Computed values

| crystal | space group | system | method | remark | result |
|---|---|---|---|---|---|
| C10H10Br4N2Pt | C2/m | +4.5% shear, axes [001] and [010] | rVV10 | - | strain energy per atom 0.023 meV per atom; σ_shear 0.022 GPa |
| BaPtGe | P213 | -3% (001) biaxial strain, out-of-plane dimension fixed | PET-OMat-S (machine-learned potential) | - | strain energy per atom 21.71 meV per atom; average in-plane stress (σ_xx + σ_yy)/2 (tensile > 0) -4.381 GPa |
| α-TeO2 | P41212 | +1% uniaxial strain along [001] | DFT-PBEsol | - | strain energy per atom 0.445 meV per atom; uniaxial stress (+ tensile, − compressive) 1.111 GPa |
| InGa4AlN6 | P3 | -1.5% uniaxial strain along [0001], other dimensions held | DFT (LDA) | - | strain energy per atom 3.154 meV per atom; uniaxial stress (+ tensile, − compressive) -5.615 GPa |
| Ti3Sn | Cmcm | +1.12% shear strain between [100] and [010] | PET-MAD-S 1.6 (machine-learned potential) | doubtful: this method may have relaxed the cell to another structure than the given one | strain energy per atom 0.079 meV per atom; σ_shear 0.096 GPa |
| ordered LaGe0.25Si0.75 | Pmm2 | (001) biaxial strain, ε = -1.5% | PET-MAD-S 1.6 (machine-learned potential) | - | strain energy per atom 4.633 meV per atom; average in-plane stress (σ_xx + σ_yy)/2 (tensile > 0) -1.950 GPa |
| corundum-type In2O3 | R-3c | -1.5% uniaxial strain along [1-100] | DFT-r2SCAN | - | strain energy per atom 1.930 meV per atom; uniaxial stress (+ tensile, − compressive) -2.980 GPa |
| baddeleyite-type titanium dioxide | P21/c | [010] axis strained by +3%, remaining dimensions unchanged | PET-OMat-S (machine-learned potential) | - | strain energy per atom 7.688 meV per atom; uniaxial stress (+ tensile, − compressive) 7.481 GPa |
| Bi2TeO6 | Cmce | (100) biaxial strain, ε = -1% | MACE-MPA-0+D3(BJ) (machine-learned potential) | - | strain energy per atom 1.866 meV per atom; average in-plane stress (σ_xx + σ_yy)/2 (tensile > 0) -2.202 GPa |
| ZrTe5 | Cmcm | -0.75% uniaxial strain along [001] | rev-vdW-DF2 | - | strain energy per atom 0.391 meV per atom; uniaxial stress (+ tensile, − compressive) -0.494 GPa |
| AgCd2GaSe4 | Cm | (010) biaxial strain, ε = +1% | DFT-PBEsol | - | strain energy per atom 1.045 meV per atom; average in-plane stress (σ_xx + σ_yy)/2 (tensile > 0) 0.724 GPa |
| HgZn4S2Se3 | R3m | -2.4% biaxial strain in the (10-10) plane | Stillinger-Weber (force field) | - | strain energy per atom 9.795 meV per atom; average in-plane stress (σ_xx + σ_yy)/2 (tensile > 0) -2.965 GPa |